First-principles data

Within HSE06, tricalcium aluminate (space group R-3) (carriers: electrons) is found to have a HSE06 minimum same-k energy spacing from the lowest conduction band to the next near the conduction band minimum (up to 5 eV) of 1.42 eV.
Within QSGW, Ca3Sn2O7 (space group Cmc21) is found to have a calculated energy band gap of 6.34 eV.
Within r2SCAN+rVV10, WIn15Sb8P8 (space group C2) is found to have an enthalpy of formation of -0.15 eV per atom.
Sc2InN (space group Cmcm) was studied in HSE06, where its calculated energy band gap equals 0.00 eV.